Calculations on a Ga atom (bonded to 4 O at 1.83 to 1.86 Å) (the highest in coupling of 3 such) in amorphous GaZnO_x (Ga/Zn = 1/2) (quenched sample no. 4, free of defects) with r2SCAN (remark: such values missed their lab check; a learned potential made the glass) yield a quadrupole interaction constant C_Q of the ⁷¹Ga nucleus of 18.2 MHz and an EFG tensor asymmetry of 0.44.
Calculations on a Ga atom (bonded to 5 O; 3.50 Å from the defect) at interstitial H (charge -1; as H on metal; nearest metals Ga at 1.7 Å, In at 1.9 Å, In at 2.4 Å, Ga at 2.9 Å and Ga at 3.4 Å) in amorphous In-Ga oxide (In:Ga = 1:2) with LAK on r2SCAN geometries (remark: such values missed their lab check; a learned potential made the glass; usually not the lowest form at this charge) yield a quadrupole interaction constant C_Q of the ⁷¹Ga nucleus of 13.2 MHz.
With r2SCAN, we obtain for a Ga atom (bonded to 4 O; 3.52 Å from the defect) at an O vacancy (charge 0; the missing O was bonded to 1 In and 3 Ga; nearest metals Ga at 1.4 Å, In at 2.0 Å, Ga at 2.3 Å, Ga at 2.6 Å and Ga at 3.5 Å) in a-In–Ga–Zn–O with cation ratio In:Ga:Zn = 1:2:1 (remark: such values missed their lab check; a learned potential made the glass) a quadrupole interaction constant C_Q of the ⁷¹Ga nucleus of 10.3 MHz and an EFG tensor asymmetry of 0.19.
Calculations on a Ga atom (bonded to 4 O and 1 H; to 5 O without the defect; 1.81 Å from the defect) at an O vacancy holding one H (charge +1; as H on metal; the missing O was bonded to 3 Ga; nearest metals Ga at 1.7 Å, Ga at 1.9 Å, Ga at 2.3 Å, Ga at 3.0 Å and Ga at 3.7 Å) in amorphous-phase Ga₂O₃ with LAK on r2SCAN geometries (remark: such values missed their lab check; a learned potential made the glass) yield a quadrupole interaction constant C_Q of the ⁷¹Ga nucleus of -15.2 MHz.
Calculations on a Ga atom (bonded to 4 O; 3.05 Å from the defect) at an O vacancy holding two H (charge +2; as one H on metal and a hydroxyl; the missing O was bonded to 1 Ga and 2 Zn; nearest metals Ga at 1.7 Å, Zn at 2.1 Å, Zn at 2.1 Å, Zn at 2.9 Å and Zn at 3.8 Å) in amorphous GaZnO_x (Ga/Zn = 1/1) with r2SCAN (remark: such values missed their lab check; a learned potential made the glass) yield a quadrupole interaction constant C_Q of the ⁷¹Ga nucleus of 11.4 MHz and an EFG tensor asymmetry of 0.35.
With HSE06 on r2SCAN geometries, we obtain for a Ga atom (bonded to 4 O; 3.27 Å from the defect) at an O vacancy holding two H (charge 0; as two H on metals; the missing O was bonded to 1 Ga and 3 Zn; nearest metals Ga at 1.8 Å, Zn at 2.0 Å, Zn at 2.7 Å, Zn at 2.8 Å and Zn at 3.1 Å) in amorphous GaZnO_x (Ga/Zn = 1/5) (remark: such values missed their lab check; a learned potential made the glass) a quadrupole interaction constant C_Q of the ⁷¹Ga nucleus of -18.4 MHz.
With HSE06 on r2SCAN geometries, we obtain for a Ga atom (bonded to 5 O at 1.89 to 2.13 Å) in amorphous In-Ga-Zn oxide (In:Ga:Zn = 2:3:1) (defect-free, quenched sample 5) (remark: such values missed their lab check; a learned potential made the glass) a quadrupole interaction constant C_Q of the ⁷¹Ga nucleus of 9.3 MHz.
Calculations on a Ga atom (bonded to 4 O at 1.81 to 1.86 Å) (the 2nd highest in coupling of 3 such) in amorphous InGaO_x (In/Ga = 3/1) (quenched sample no. 7, free of defects) with HSE06 on r2SCAN geometries (remark: such values missed their lab check; a learned potential made the glass) yield a quadrupole interaction constant C_Q of the ⁷¹Ga nucleus of -10.6 MHz.